{"formula": "Pd₂Pt₃Ni₂", "sg": "I4mm", "xc": "PET-OMat-S (machine-learned potential)", "formation energy from the elements [eV/atom]": -0.02}
{"formula": "Co₇Ir", "sg": "I4/mmm", "xc": "PBEsol", "remark": "doubtful: it relaxed to a cell whose proportions differ from the given one's by over 8%", "average volume per atom [A^3/atom]": 11.1}
{"formula": "Pb₅CdSeTe₅", "sg": "P3m1", "case": "under biaxial strain of -1.6% in the (0001) plane", "xc": "PBEsol", "theoretical bandgap [eV]": 0.32}
{"formula": "Zn8S6TeSe", "sg": "Pm", "xc": "PBEsol", "average volume per atom [A^3/atom]": 20.6}
{"formula": "Cs₂TlAlCl₆", "sg": "Fm3̄m", "case": "using the Cs₂TlRhCl₆ cell parameters", "xc": "HSE06", "theoretical bandgap [eV]": 4.76}
{"formula": "SrCuSeF", "sg": "P4/nmm", "xc": "LDA", "reciprocal of the direction-averaged inverse hole effective mass [m₀]": 0.571}
{"formula": "CO2", "sg": "Pa-3", "case": "at 1 GPa", "xc": "MS2", "reciprocal of the direction-averaged inverse hole effective mass [m₀]": 4.468}
{"formula": "RuNi₂AgCu₄", "sg": "R3̄m", "xc": "SevenNet-0 (machine-learned potential)", "remark": "without LO-TO splitting", "highest phonon wavenumber at q = 0 (without LO–TO splitting) [1/cm]": 215}